First-principles data

compound, symmetry, system, theory, remark, result
amorphous 4:2:3 indium-gallium-zinc oxide, -, "O atom (bonded to 1 In, 1 Ga and 1 Zn; 2.89 Å from the defect) at an O vacancy with one H 2.2 Å away (charge -1; as H on metal; the missing O was bonded to 1 In, 1 Ga and 2 Zn; the metals nearest to the vacant site are Zn at 1.4 Å, Ga at 1.5 Å, Zn at 2.0 Å, In at 2.4 Å and Zn at 3.4 Å)", r2SCAN, "not checked against measurements; a learned potential made the glass; it may ionize in a larger cell; metals trap two of the electrons, and in HSE06 such forms are almost never as stable as charge +1; without the cell's charged background, about 0.2 eV higher per unit of positive charge; with the core hole its sign may differ", O 1s BE shift (initial state only) vs. mean O BE of the defect-free film 0.01 eV; initial-state O 1s core-level shift (CLS) from the same atom's binding energy in the pristine structure -0.25 eV
am-Ga₂O₃, -, "O atom (neighbours Ga at 1.78 Å (which has 4 O), Ga at 1.82 Å (4 O); 2.41 Å from the defect) at interstitial H (charge -1; as H on metal; nearest metals Ga at 1.6 Å, Ga at 1.8 Å, Ga at 2.8 Å, Ga at 2.9 Å and Ga at 3.0 Å)", r2SCAN ΔSCF, "not checked against measurements; a learned potential made the glass; usually not the lowest form at this charge; without the cell's charged background, about 0.2 eV higher per unit of positive charge", O 1s core-level binding energy shift relative to the O average in the defect-free film -1.08 eV
cyclo[CH₂CH₂CHCHCH]* decomposition to adsorbed cyclopentadiene and adsorbed atomic hydrogen on Si-terminated Mo₅Si₃(110), -, -, optB88-vdW//rev-vdW-DF2, the same calculation in rev-vdW-DF2 missed its lab check, activation barrier relative to the adsorbed reactant 0.61 eV
TaN, "P6̄m2, No. 187", "Arᵢ, most stable configuration, Ar on the site of a displaced N atom, 6 Ta and 4 N neighboring Ar, host N left off lattice positions", r2SCAN, -, ħω_min of the three Ar normal modes (frozen host) 39 meV; ħω_2 of Ar in the frozen host (ω1 ≤ ω2 ≤ ω3) 48 meV; energy of the highest of the three local vibrational modes of Ar in a frozen host lattice 58 meV
monolayer PtS2 on a polar monolayer of α-In2Se3-type Al2Te3, -, "2×2 on √3×√3 cells, rotated by 30°, the polar layer strained to fit, the polar layer's dipole away from PtS2, which lies on its sixfold side", r2SCAN+rVV10, not checked against measurements, CB offset of PtS₂ measured from the polar layer's CB edge 0.245 eV; vacuum-aligned CBM of PtS₂ (vacuum reference below the polar layer) -3.043 eV
gaseous ZrCp(OH)3, -, name: (cyclopentadienyl)trihydroxozirconium, binary-encounter-Bethe (BEB) theory on G0W0 levels//ωB97X-D3(BJ), not checked against measurements, peak value of the total electron ionisation cross-section Q_ion 22.8 Å²; peak position of the electron-impact ionization cross section 79 eV
"ZrO₂(1̄11) (monoclinic, hydroxylated, bridging OH at 4.5 nm⁻²)", -, "surface Zr atom (bonded to 6 O, and to Cl of the adsorbate; 1.7 Å below the adsorbate-free surface's top heavy atom; one of 2 alike) beside intact adsorbed SiCl4, surface coverage 0.75 nm⁻²", r2SCAN ΔSCF on r2SCAN+rVV10 geometries, "its lab check passed, but had no case like this; partly dissociated, with a bond stretched by over 18%; a bond of the surface opens; less sure for a transition metal in a compound", "Zr 3d5/2 binding energy shift relative to the substrate peak 0.18 eV; Zr 3d5/2 core-level shift excluding final-state screening, relative to the same line of the substrate 0.15 eV; relaxation contribution to the Zr 3d5/2 chemical shift with respect to the substrate peak 0.03 eV"
"O atom on hexafluoroacetylacetonate-precovered Ir(111), 1.9 hfac per nm²", -, "1.61 nm² cell, hfac: hexafluoroacetylacetonate", rev-vdW-DF2, -, net adsorbate charge (Bader partitioning of the electron density) -0.75 e; change in surface work function after adsorption 0.04 eV; upper end of the adsorbate's harmonic vibrational spectrum 495 cm-1
reaction of ZrCl₂I₂ with HI to form ZrClI₃ and HCl in the gas phase, -, -, transition-state theory with Eckart tunneling on PBE0-D3(BJ)//ωB97X-D3(BJ), the same calculation in ωB97M-V missed its lab check on rates, log₁₀[k∞(100 °C)/(cm³ molec⁻¹ s⁻¹)] -17.0; log₁₀[k∞(200 °C)/(cm³ molec⁻¹ s⁻¹)] -16.2; log₁₀[k∞(300 °C)/(cm³ molec⁻¹ s⁻¹)] -15.7; log₁₀[k∞(400 °C)/(cm³ molec⁻¹ s⁻¹)] -15.3
"single magnesium adatom at the B-type step edge, with its triangular microfacet, on platinum (111)", -, -, transition-state theory on r2SCAN+rVV10 with PBEsol's prefactor, this method missed its lab check on barriers; the slab's magnetism may be an artefact, "interlayer mass-transport rate per path, hopping mechanism, downward, at 25 °C 7400 s⁻¹; interlayer mass-transport rate per path, hopping mechanism, downward, at 100 °C 400000 s⁻¹; interlayer mass-transport rate per path, hopping mechanism, downward, at 250 °C 3.8e+07 s⁻¹; interlayer mass-transport rate per path, hopping mechanism, downward, at 400 °C 4.8e+08 s⁻¹"
bare rutile SnO2(110), -, "band of the antisymmetric Sn-O stretch of O bonded to Hf and three Sn (the higher in wavenumber of 2 such; one mode per cell) at the reacting site after the step HfCl4 → HfCl3* + Cl*, 1.3 nm² cell", r2SCAN+rVV10, the product may have lower forms, mean length of the bonds involved in the stretch 2.140 angstrom; axial component of the bond's Cartesian interatomic force constant 4.4 eV/Å²
SiO₂ on a 4H-SiC(112̄0) substrate, -, Si atom (bonded to 3 O at 1.61 to 1.63 Å and 1 Si at 2.35 Å; 1.3 Å from the defect's centre; 4.8 Å into the amorphous SiO2 from the interface) at an O vacancy (charge 0; 4.4 Å into the amorphous SiO2 from the interface) in a stack, HSE06 ΔSCF, atoms' shifts narrowly missed their lab check; one small model of the interface; the frozen core made Si's shifts 12% too large in test molecules, Si 2p core-level shift (CLS) referenced to the same atom in the defect-free cell -0.47 eV
InGaZnO4, P2/m, "Sn on In's site next to interstitial O, with its cations ordered, on the In site with 6 O neighbours at a mean 2.19 Å, net spin 1 μB at charge 0 and 0 μB at charge -1", HISS, one charge is never the lowest (negative U); it has rearranged away from the named sites; the pair isn't bound at some charges; such values missed their lab check, vertical absorption energy for exciting an electron from the defect at charge -1 to the conduction band 2.46 eV; vertical photoluminescence energy for hole capture at charge -1 1.58 eV
MoSi₂, "I4/mmm, No. 139", "antisite mixing between the sublattices, Bragg–Williams order parameter 0.50, with 1 for perfect order and 0 for complete disorder, initialized ferromagnetically", LDA on PBEsol geometries, "run without spin, though such a defect may be magnetic; the lattice partly rebuilt itself on relaxing; a cell changed shape, which a film might not allow; relaxed without spin", N(EF) 0.38 states/(eV atom); E − E_perfect per atom 0.437 eV/atom
Ni2Al3, P-3m1, "La on Ni's site, rich limits set by the pure elements or spontaneous vacancies, ignoring other compounds", PBEsol on r2SCAN geometries, not checked against measurements, "La impurity formation energy in the Ni-rich limit, referenced to bulk La 2.97 eV; La impurity formation energy in the Al-rich limit, referenced to bulk La 1.41 eV"
"gallium zinc oxide (amorphous, 1 Ga per 5 Zn)", -, "O atom (bonded to 4 Zn at 1.96 to 2.00 Å) (the lower in coupling of 2 such), quenched, defect-free, sample ID 4", r2SCAN, such values missed their lab check; a learned potential made the glass, C_Q(¹⁷O) -1.71 MHz; asymmetry parameter of the nuclear quadrupole interaction 0.38
the aqueous cleavage of the Si-As bond of SiF3-AsH2 (a cluster model of arsenic-doped silicon) by HF2⁻, -, "3 further explicit waters, etchant at 1 mol/L, associative path", ωB97M-V/SMD//B3LYP-D4, "this method missed its lab check; rough, as its top isn't a saddle", "Gibbs free energy of activation ΔG‡ at 25 °C for the greatest climb from the reactants or any previously reached minimum 32.2 kJ/mol; log10 k (Eyring, per bond, k in s⁻¹, 25 °C, 1 M etchant) 7.1; log k2 (Eyring, per bond, k2 in M⁻¹ s⁻¹, 25 °C, infinite dilution) 7.1"
"hydroxylated α-Al2O3(0001), with 15.3 bridging OH per nm²", -, "reaction O-H* + GeF4 → O-GeF3* + HF (first ligand exchange), 1.37 nm² cell", rev-vdW-DF2//r2SCAN+rVV10, not checked against measurements, pre-reaction adsorption energy (negative = energetically favorable) -1.30 eV; reaction energy with reactants and products at infinite separation -0.35 eV; overall reaction energy at the most favourable site found (isolated reactants → isolated products) -0.88 eV; reaction energy from isolated reactants to adsorbed products (before desorption) -0.95 eV; energy of desorption of the volatile reaction product 0.59 eV
wurtzite GaN, -, "Mg_Ga-Mn_Ga, charge -1, Cs symmetry, local vibrational mode: the 4th highest of 4, in a phonon gap", r2SCAN, -, KE(defect Mg)/KE(mode) 0.32; squared amplitude of the normalized mass-weighted eigenvector on a nearby Ga atom (larger value of 2 such atoms) 0.09; fractional contribution of a nearby gallium atom to the kinetic energy of the mode (lesser of 2 such contributions) 0.08; kinetic energy fraction of the mode localized on a Mn atom near the defect 0.08; fractional contribution to the kinetic energy of the mode from one nitrogen atom located 2.08 Å from the defect magnesium 0.04; angle of the mode eigenvector to the crystallographic c axis at the defect's magnesium atom 56 °
4H-SiC, -, "P_C-Cᵢ, C k-site, spin moment 1 μB at q = +2, 0 μB at q = +1, not the ground-state structure at q = +1 but a metastable one", DD-r2SCAN, "the pair isn't bound at some charges; such barriers missed their lab check, and real ones can be far lower", "classical barrier to hole trapping by the defect in charge state +1, from configuration-coordinate curves 0.23 eV; Marcus-theory energy barrier to hole capture, initial charge +1 0.33 eV"
β-ZrF4(100) with one added ZrF4 unit, -, "reaction Zr* + 4 F* + 4 Htfac(g) → Zr(tfac)4(g) + 4 HF(g) (tfac = trifluoroacetylacetonate) at the added Zr atom (originally bonded to 6 F), 1.54 nm² cell", HSE06-D3(BJ)//r2SCAN+rVV10, r2SCAN+rVV10 missed its lab check on which materials etch, ΔE_rxn per atom removed (overall reaction) 1.50 eV
Ge-I, -, "Ga_Ge-V_Ge, at the measured lattice, charge -2, spin 1/2, about Cs symmetry, nucleus: Ga with 3 Ge at 2.43 Å, part of the defect, 3.73 Å from the atom with the most spin", PBEsol on HSE06 geometries, probably depends on the cell's size; sensitive to the k-mesh, spin density integrated over the atom's Voronoi cell 0.006 electrons
wurtzite Al₀.₆₇Sc₀.₃₃N(0001) film sandwiched between two Al(111) electrodes under short-circuit boundary conditions, -, "8 cation planes thick, ordered alloy with zigzag chains of the rarer cation, fcc Al strained to fit the film, abrupt single-domain model, polarized from bottom to top, with one N moved from the film's outermost layer into the electrode at the bottom interface, one per 55 Å², neutral cell", RPBE on r2SCAN+rVV10 geometries, not checked against measurements; an electrode reconstructed, energy to transfer that N atom into the electrode 1.55 eV
"indium zinc oxide (amorphous, 1 In per 2 Zn)", -, "O atom (neighbours Zn at 1.92 Å (which has 4 O), Zn at 1.95 Å (4 O), In at 2.09 Å (6 O); 3.96 Å from the defect) at an O vacancy (charge 0; the missing O was bonded to 2 In and 2 Zn; nearest metals In at 1.5 Å, Zn at 1.9 Å, In at 2.6 Å, Zn at 3.0 Å and Zn at 3.0 Å)", r2SCAN with half a core hole, such values missed their lab check; a learned potential made the glass, "defect-induced shift of the same atom's O K-edge onset -0.16 eV; ΔE_centroid (O K-edge XAS, relative to the same atom without the defect) 0.10 eV"
La substituting for Zr paired with an O vacancy at the 180° domain wall on (100) in polar orthorhombic (Pca2₁) ZrO₂, -, "reversed tetragonal distortion with in-register polar layers, q = +1, complex at (0, 0, 0) and (-0.25, -0.25, 0.25) of the nonpolar parent cell, 3-coordinated O site, 51 Å² of wall per defect", PBEsol on r2SCAN+rVV10 geometries, "not checked against measurements; a lower state, in which the wall leaves or distant rows reverse, isn't counted; the wall slides freely from some places; the wall is held partway through a step, so it depends on the defects' spacing; uncorrected for its images' field, which can attract the wall", energy of attraction between the defect and the domain wall (negative if they repel) 0.940 eV
wurtzite ZnO, -, K on Zn's site, DD-RSH-CAM, -, "K displacement from the ideal lattice site, charge state +1 0.15 angstrom"
freestanding (111) membrane of 5 cation layers taken from the rhombohedral R3 polymorph of HfO₂, -, "indices based on a 5.1 × 5.1 × 5.1 Å cell, 1 HF uptake on each face per 44 Å² cell, faces named relative to the as-cut polar direction", r2SCAN+rVV10, "not checked against measurements; the film left that phase as it relaxed, and what it became depends on the search", separation of cation layers 1 and 2 (layer 1 at the face with positive polarization charge) 2.947 angstrom; separation of cation layers 2 and 3 (layer 1 at the face with positive polarization charge) 2.966 angstrom; separation of cation layers 3 and 4 (layer 1 at the face with positive polarization charge) 2.966 angstrom; separation of cation layers 4 and 5 (layer 1 at the face with positive polarization charge) 2.946 angstrom
gas-phase reaction Os(CO)5 → Os(CO)4 + CO, -, -, a collision-limit estimate on ωB97M(2)//PBE0-D3(BJ), not checked against measurements, log10 of the upper-bound first-order rate constant (s⁻¹) in the high-pressure limit at 200 °C -0.8; log10 of the upper-bound first-order rate constant (s⁻¹) in the high-pressure limit at 300 °C 2.5; log10 of the upper-bound first-order rate constant (s⁻¹) in the high-pressure limit at 400 °C 4.9
nitrogen vacancy (V_N) in the vicinity of the Si₃N₄/GaN(11̄00) interface, -, "0.5 Å into the GaN from interface 2, at a site bonded to 3 Ga + 1 Si, Fermi level at the VBM of GaN, against N2 molecules", HSE06, one site in one model; not checked against measurements, ΔHf (q = +1) 1.88 eV; ΔHf (q = 0) 4.29 eV; ΔHf (q = -1) 6.73 eV; ΔHf (q = -2) 10.95 eV; ΔHf (q = -3) 15.02 eV
NaCl-type ZnO with lithium substituting for 8.33% of the cations and charge-balancing vacancies at 4.17% of the oxygen positions, -, "zero external stress, random alloy modelled by one Zn₄₄Li₄O₄₆ SQS", PBEsol, the same calculation in r2SCAN+rVV10 missed its lab check, energy relative to the wurtzite phase 154.7 meV per formula unit
NO(ads) on freestanding ML-WSe₂, -, "molecular adsorption, coverage 0.66 nm⁻²", rev-vdW-DF2//r2SCAN+rVV10, not checked against measurements, "E_slab+ads − E_slab − E_ads,free -0.13 eV"
cubic GaP, -, "O_P, charge +1, C3v symmetry, local vibrational mode: the highest of 2 found about its light atoms, 2-fold degenerate", r2SCAN, may lie within the host's longitudinal optical band, KE(defect O)/KE(mode) 0.60; mode kinetic energy fraction on the top contributor of 3 nearby P atoms 0.04; fraction of the mode's kinetic energy on a nearby P atom (2nd largest contribution among 3 such atoms) 0.04; fractional contribution of a nearby phosphorus atom to the kinetic energy of the mode (3rd highest of 3 such contributions) 0.04